Computed values

Within HSE06 hybrid DFT, the (100) face of Cu2 Ge1 S1 Se2 in Cmc2_1, #36 (film thickness 11.5 Å) is found to have a mean distance to the nearest neighbour of 2.294 Å, a distance between the film's outermost nuclei of 9.831 Å and a shortest distance between two atoms of 2.255 Å. Within GGA-PBEsol, BaSr8As6 in R-3 (remark: doubtful) is found to have a mean electronic relative permittivity of 8.968 and a long-wavelength refractive index (mean over directions) of 2.995.